compound  system  theory  remark  position of the +1/0 defect level above the bixbyite In2O3 valence band maximum [eV]  transition level below conduction band of bixbyite In2O3 (+1/0) [eV]  Fermi level above the amorphous Al2O3 VBM at which charge states +1 and 0 have equal formation energy [eV]  E_c − E(+1/0), amorphous Al2O3 [eV]
an O vacancy near the interface of amorphous Al2O3 on bixbyite In2O3(001)  3.1 Å into the amorphous Al2O3 from interface 2, at a site bonded to 3 Al  hybrid DFT (HSE06)  one site in one model; one charge is only metastable; this method missed its lab check  3.33  -0.72  2.99  2.45